Within SOGGA, WCoGe (Pnma) (remark: doubtful: it includes the strain energy of another functional's geometry) is found to have a ΔH_f of -0.12 eV atom⁻¹.

Within PBEsol+DMFT, the (001) NiIr₂O₆ surface (No. 136) (9.2 Å thick film) is found to have a maximum PM-phase persistent d-shell moment of 1.098 Bohr magnetons, a largest instantaneous d-shell moment m_inst of 1.587 Bohr magnetons and a quasi-particle mass in units of the bare band mass of 1.967.

The (001) surface of ZrTaC2 (P4/nmm) (9.1 Å film) was studied in HSE06 hybrid DFT, where its calculated VBM–CBM gap equals 0.00 eV.

A neutral Ca vacancy in Ca2Pt4SnSi3 (P-4m2) (30-atom cell) was studied in r2SCAN meta-GGA, where its mean outward NN displacement Δr around the defect equals -0.017 Å and its largest atomic shift in the host crystal equals 0.092 Å.